We ran r2SCAN+rVV10 shifted to the HSE06 gap on NaInGeS4 in Cmcm and found that its n (E ∥ a, λ = 589 nm) is 2.19, its index of refraction for b-polarized light (589 nm) is 2.37 and its nc(589 nm) is 2.36.

When In5As3S3 in Pmm2, orthorhombic is calculated with r²SCAN, the r2SCAN band gap without spin-orbit coupling is 0.68 eV.

When SrFeHf2N4 in Cmcm is calculated with r²SCAN, the average volume of strontium atoms by Bader partitioning is 15.8 Å^3, the average volume of iron atoms by Bader partitioning is 9.2 Å^3, the average volume of hafnium atoms by Bader partitioning is 11.0 Å^3 and the average volume of nitrogen atoms by Bader partitioning is 13.8 Å^3.

When MnRhSi in Pnma, orthorhombic is calculated with r²SCAN, the site-projected magnetic moment of Mn is 3.76 Bohr magnetons, the site-projected magnetic moment of Rh is 0.21 Bohr magnetons and the site-projected magnetic moment of Si is -0.09 Bohr magnetons.

When Ti4N3 in Cmmm, orthorhombic is calculated with r²SCAN (remark: metallic, and in good metals electrons carry most of the heat), the κe (Wiedemann–Franz, 300 K) is 25 W/m-K, the Pugh ratio (K/G) is 1.88, the longitudinal wave speed cL is 8.91 km/s, the transverse speed of sound is 4.97 km/s, the average sound speed v_avg is 5.53 km/s, the ΘD is 747 K and the κL,min is 2.2 W/m-K.

We ran r2SCAN+rVV10 on C4H16Cl4CuN6 in C2/c and found that its separation of the two highest valence bands in the VBM spin channel is 0.24 eV.

We ran r²SCAN on La3Pd6Ga2 in Im-3m (remark: metallic, and in good metals electrons carry most of the heat) and found that its Pugh ratio (K/G) is 2.06, its longitudinal wave speed cL is 3.81 km/s, its transverse speed of sound is 2.07 km/s, its average sound speed v_avg is 2.31 km/s, its ΘD is 252 K and its κL,min is 0.59 W/m-K.

When tau-Ta2Ni21B6 is calculated with r²SCAN, the interband imaginary permittivity ε″ at 3 eV is 14 and the interband imaginary permittivity ε″ at 5 eV is 8.4.

When ordered Nb2W2.5Mo0.5 in P4/mmm, tetragonal is calculated with r²SCAN, the electron occupation of the 4d subshell per niobium atom is 4.3, the niobium 4d band centre (filled states only, Fermi level at zero) is -2.21 eV, the electron occupation of the 5d subshell per tungsten atom is 4.9, the tungsten 5d band centre (filled states only, Fermi level at zero) is -2.19 eV, the electron occupation of the 4d subshell per molybdenum atom is 5.2 and the molybdenum 4d band centre (filled states only, Fermi level at zero) is -2.70 eV.

We ran r²SCAN on Mg5Au3 in I4/mcm, tetragonal and found that its ρλ along the worst axis is 21.0 ×10⁻¹⁶ Ω m².

When ScMgZrAg in P4mm is calculated with r²SCAN, the ε′(633 nm) is -9.5 and the imaginary dielectric function ε2(633 nm) is 20.

When ScRu2Be2 in P4/mbm, tetragonal is calculated with r²SCAN, the shortest Be–Be bond length is 2.07 Å, the first-neighbor distance r(Ru–Be) is 2.40 Å and the first-neighbor distance r(Sc–Be) is 2.53 Å.

When Ba2AgAu2 in C2/m, monoclinic is calculated with r²SCAN, the reflectance at 450 nm is 40 %, the reflectance at 550 nm is 53 %, the reflectance at 633 nm is 56 % and the reflectance at 650 nm is 56 %.

When Y3ScMg6 in P21/m is calculated with r²SCAN, the μ_0M_s is 0.021 T and the electron spin polarisation at εF is 8 %.

We ran r²SCAN on Pt3GaSi2 in P21/m and found that its mean interband ε″ (800–2500 nm) is 37.

We ran r2SCAN+rVV10 on CaGa2Bi2 in R-3m, rhombohedral and found that its Ca 3d PDOS at EF (states/eV/Ca atom) is 0.026, its Ga 4s PDOS at EF (states/eV/Ga atom) is 0.031, its Ga 4p PDOS at EF (states/eV/Ga atom) is 0.011, its Bi 6s PDOS at EF (states/eV/Bi atom) is 0.006 and its Bi 6p PDOS at EF (states/eV/Bi atom) is 0.052.